First-principles data

We ran DD-PBE0 on HSE06 geometries on the (V_Al–V_N) defect complex in wurtzite AlN (P63mc, no. 186) (charge -1, spin 1/2, about Cs symmetry, nucleus: Al with 3 N at 1.84 to 1.85 Å, with the most spin, mean of 2 alike) and found that its aluminum-27 nuclear quadrupole coupling eQV_zz/h is 20.3 MHz and its spin density integrated over the atom's Voronoi cell is 0.254 electrons.

We ran PBEsol on HSE06 geometries on the (C_O–V_O) defect complex in alpha-Al2O3 (R-3c, no. 167) (charge -1, spin 1/2, about C1 symmetry, nucleus: Al with 5 O at 1.86 to 1.97 Å, with the most spin) and found that its aluminum-27 nuclear quadrupole coupling eQV_zz/h is 4.08 MHz and its spin density integrated over the atom's Voronoi cell is 0.264 electrons.